| Compound | Symmetry | Functional | Compression modulus [GPa] |
|---|---|---|---|
| In2Al4P3Sb3 | P3m1 | PET-OMAD-S (machine-learned potential) | 59 |
| hexagonal TiNiSi | P6₃mc, hexagonal | HSE06 | 178 |
| rhombohedral Be₃ZnS₃Se | R3m, rhombohedral | PBEsol | 85 |
| tetragonal Sn₄CdTe₅ | I4/m, tetragonal | PBEsol | 48 |